First-principles data

| Compound | Space group | Method | ρ(300 K) [μΩ-cm] |
|---|---|---|---|
| D019 WIr3 | P63/mmc | PBEsol + spin-orbit coupling | 20.0 |